{"formula": "CaB2S4", "sg": "I4/m", "xc": "MS2", "volume [Å³/atom]": 18.8}
{"formula": "lapieite (CuNiSbS₃)", "case": "(001) in-plane biaxial strain of +0.5%", "xc": "r2SCAN", "average electron effective mass [mₑ]": 0.57}
{"formula": "C1 Ge3 Si3 Ta1", "sg": "P3m1", "xc": "GFN1-xTB (tight binding)", "incompressibility [GPa]": 91}
{"formula": "C6 Si3 Ti2 V1", "sg": "P3m1", "case": "ε_[11-20] = +2%, uniaxial", "xc": "HSE06", "calculated band gap E_g [eV]": 0.00}
{"formula": "C2 Mo1 Nb1", "sg": "P-6m2", "case": "under 5 GPa pressure", "xc": "WC", "D(E) averaged from about 0.2 eV below to about 0.2 eV above E_F [states/eV per atom]": 0.417, "mean carrier speed at the Fermi energy [10⁵ m/s]": 4.275}
{"formula": "Lu1 O1 P1 V1", "sg": "Pmma", "case": "(100) in-plane biaxial strain of +2%", "xc": "BEEF-vdW", "maximum local spin moment [μB]": 2.208}
{"formula": "Ge1 Li2 Te3", "sg": "Cc", "xc": "PBEsol", "formation energy [eV/atom]": -0.47}
{"formula": "B1 Ga1 N2", "sg": "P3m1", "xc": "MACE-MPA-0 (machine-learned potential)", "lowest zone-center optical phonon frequency (negative if imaginary) [cm-1]": 238.1}